Compound  Symmetry  Case  observed  Method  Remark  Result
MgHgZnO3  P3m1, No. 156  -  -  GGA-PBEsol  -  volume 13.4 Å³/atom
Ga3AlN4  Pm  -1% biaxial strain in the (001) plane  -  PET-OMAD-S (machine-learned potential)  -  volume 11.0 Å³/atom
Ni2GaBi  Pmn21, No. 31  (001) plane strained biaxially by -1.6%  -  GGA-PBE  -  density of states within about 0.2 eV of the Fermi level 0.576 states/eV per atom; energy relative to the unstrained cell 2.297 meV/atom; mean in-plane stress, positive in tension -1.259 GPa
tungsten tetraboride  Immm, No. 71  lattice fixed to that of CrB4  -  PET-OMat-S (machine-learned potential)  -  lowest optical phonon at the zone centre (negative if imaginary) 453.3 cm⁻¹
Hf2SnSiO8  Cmm2  -  -  GGA-PBE  -  mean electron mass 0.44 m_e
GeSi2O6  C2, No. 5  -  -  GGA-PBEsol  doubtful  hole mass (harmonic mean over directions) 3.532 m_e
LiAgS  F-43m, No. 216  -  -  MS2  -  energy of formation -0.65 eV/atom
SnSi5  Imm2, No. 44  -  -  GGA-PBE  -  hole mass (harmonic mean over directions) 0.192 m_e
WMo2N3  P-3m1, No. 164  -  -  GGA-PBE  doubtful: it includes the strain energy of another functional's geometry  energy of formation -0.33 eV/atom
WTiO4  Cmmm, No. 65  +2.25% uniaxial deformation along [001]  -  GGA-PBE  -  density of states at the Fermi level 0.676 states/eV per atom; energy relative to the unstrained cell 4.389 meV/atom; uniaxial stress, positive in tension 5.517 GPa
Mo2VSnS8  P-6m2, No. 187  -  -  LDA  -  density of states within about 0.4 eV of the Fermi level 0.267 states/eV per atom; spin polarisation near the Fermi level -9.45 %; largest spin moment on one atom 0.437 μB
yttrium scandate  R32, No. 155  -  YScO3 (phase not stated): band gap = 5.8 eV (film, co-sputtered on Ge)  vdW-DF-cx  -  computed band gap 4.39 eV
Mn3AlC  Pm-3m, No. 221  10 GPa  Mn3AlC (Pm-3m) at ambient pressure: saturation moment per atom = 0.756 μB  GGA-PBE  -  net moment 0.77 μB/atom
WSeTe  P63mc, No. 186  -  -  HSE  -  computed smallest direct gap 1.641 eV
TaNbW5Mo  R3m, No. 160  (0001) plane strained biaxially by -0.8%  -  GGA-PBEsol  -  energy relative to the unstrained cell 3.007 meV/atom; mean in-plane stress, positive in tension -3.645 GPa
Sb4S3Se3  Pm, No. 6  -  -  LDA  -  mean electron mass 0.39 m_e